r²SCAN gives the (100) surface plane of monoclinic Ag1 Au4 Sn1 (space group C2/m) (9.6 Å film) a mean NN distance of 2.887 Å, a slab thickness between the outermost nuclei of 7.468 Å and a min. internuclear distance of 2.864 Å.

HSE06 gives the (010) surface plane of monoclinic Ag2 Ge1 Hg1 S1 Se3 (space group Cm) (16.6 Å film) a mean NN distance of 2.405 Å, a slab thickness between the outermost nuclei of 16.61 Å and a min. internuclear distance of 2.238 Å.

HSE06+D3 gives a 2D sheet of triclinic Ga1 S2 (space group P-1) (2 layers) a mean NN distance of 2.206 Å, a thickness excluding van der Waals radii of 7.955 Å and a mean interlayer d-spacing of 5.219 Å.

r²SCAN predicts that the (100) surface plane of tetragonal Bi1 Hf1 Mg1 (space group P4/nmm) (6.5 Å film) has a mean NN distance of 2.994 Å, a slab thickness between the outermost nuclei of 4.759 Å and a min. internuclear distance of 2.937 Å.

HSE06 gives the (100) surface of Sr3AsBi (space group Pmmn) (7.2 Å film) a mean NN distance of 3.158 Å, a slab thickness between the outermost nuclei of 6.564 Å and a min. internuclear distance of 3.049 Å.

PBEsol predicts that the (11-20) surface plane of trigonal Co1 Ni2 Pd1 (space group P3m1) (6.4 Å film) has a mean NN distance of 2.395 Å, a slab thickness between the outermost nuclei of 5.509 Å and a min. internuclear distance of 2.319 Å.

r²SCAN predicts that the (010) surface plane of orthorhombic Nb1 Ti5 (space group Amm2) (8.2 Å film) has a mean NN distance of 2.677 Å, a slab thickness between the outermost nuclei of 6.368 Å and a min. internuclear distance of 2.463 Å.

PBEsol predicts that a (101)-oriented film of Au1 Ca4 Pt1 (about 12 Å thick ({111} on the underlying cubic axes), with Sr for the outermost Ca) has a mean NN distance of 3.007 Å, a thickness excluding van der Waals radii of 10.82 Å and a distance from a substituted site to the nearest host atom in the film of 3.075 Å.

PBEsol predicts that a (10-10)-oriented film of Ga1 Y1 Zn2 (about 7 Å thick (on the ordered crystal's own axes), with La for the outermost Y) has a mean NN distance of 2.691 Å, a thickness excluding van der Waals radii of 6.131 Å and a distance from a substituted site to the nearest host atom in the film of 2.958 Å.

r²SCAN predicts that the (010) surface plane of monoclinic In1 Pt2 Sb1 Sr1 (space group P21/m) (9.0 Å film) has a mean NN distance of 2.743 Å, a slab thickness between the outermost nuclei of 7.834 Å and a min. internuclear distance of 2.642 Å.

r²SCAN predicts that the (100) surface plane of tetragonal Ga3 Ni1 Sr1 (space group I4mm) (8.5 Å film) has a mean NN distance of 2.559 Å, a slab thickness between the outermost nuclei of 6.587 Å and a min. internuclear distance of 2.374 Å.

PBEsol gives the (11-20) surface plane of hexagonal Co1 Ni3 (space group P-6m2) (7.4 Å film) a mean NN distance of 2.362 Å, a slab thickness between the outermost nuclei of 5.942 Å and a min. internuclear distance of 2.343 Å.

r²SCAN predicts that the (010) surface plane of monoclinic Mn3 Na1 O6 (space group C2/m) (4.2 Å film) has a mean NN distance of 1.886 Å, a slab thickness between the outermost nuclei of 2.710 Å and a min. internuclear distance of 1.791 Å.

HSE06 predicts that the (010) surface plane of monoclinic F1 Lu1 O3 Se1 (space group P21/m) (6.9 Å film) has a mean NN distance of 1.850 Å, a slab thickness between the outermost nuclei of 5.780 Å and a min. internuclear distance of 1.682 Å.

r²SCAN predicts that the (10-10) surface of CoNiAs (space group P-62m) (15.6 Å film) has a mean NN distance of 2.292 Å, a slab thickness between the outermost nuclei of 14.09 Å and a min. internuclear distance of 2.233 Å.

r²SCAN gives the (311) surface plane of cubic In2 Rh1 (space group Fm-3m) (11.4 Å film) a mean NN distance of 2.659 Å, a slab thickness between the outermost nuclei of 10.27 Å and a min. internuclear distance of 2.583 Å.

PBEsol predicts that the (110) surface plane of InSb-IV (space group Cmcm) (8.7 Å film) has a mean NN distance of 2.942 Å, a slab thickness between the outermost nuclei of 8.072 Å and a min. internuclear distance of 2.875 Å.

HSE06 gives the (010) surface of BaO6Cl2 (space group Fdd2) (13.3 Å film) a mean NN distance of 1.615 Å, a slab thickness between the outermost nuclei of 13.06 Å and a min. internuclear distance of 1.459 Å.

r²SCAN predicts that the (100) surface plane of tetragonal C1 Ca1 N1 Ni1 (space group P4/nmm) (10.3 Å film) has a mean NN distance of 1.761 Å, a slab thickness between the outermost nuclei of 8.704 Å and a min. internuclear distance of 1.250 Å.

r²SCAN predicts that the (10-10) surface of LuRe2 (space group P63/mmc) (4.6 Å film) has a mean NN distance of 2.614 Å, a slab thickness between the outermost nuclei of 3.197 Å and a min. internuclear distance of 2.320 Å.

r²SCAN gives the (100) surface plane of tetragonal C4 Ta2 W1 Zr1 (space group I-4m2) (11.2 Å film) a mean NN distance of 2.156 Å, a slab thickness between the outermost nuclei of 9.147 Å and a min. internuclear distance of 2.051 Å.

PBEsol predicts that the (11-20) surface plane of trigonal Hg1 P1 Sb1 (space group P3m1) (9.6 Å film) has a mean NN distance of 2.573 Å, a slab thickness between the outermost nuclei of 8.089 Å and a min. internuclear distance of 2.455 Å.

r²SCAN gives the (110) surface plane of tetragonal Au1 Ga2 Rh1 Sr1 (space group P4/nmm) (8.7 Å film) a mean NN distance of 2.640 Å, a slab thickness between the outermost nuclei of 6.904 Å and a min. internuclear distance of 2.396 Å.

PBEsol predicts that a (001)-oriented film of Co2 Mn3 (about 9 Å thick ({11-21} on the underlying hexagonal axes), with Fe for the outermost Co) (remark: doubtful) has a mean NN distance of 2.312 Å, a thickness excluding van der Waals radii of 8.045 Å and a distance from a substituted site to the nearest host atom in the film of 2.188 Å.